[DFT (PBE)] WGePbO6 (#3): electron band mass = 1.16 m_0
[DFT (PBE)] SnSi5C6 (Cm), -2% biaxial strain in the (001) plane: electron band mass = 0.29 m_0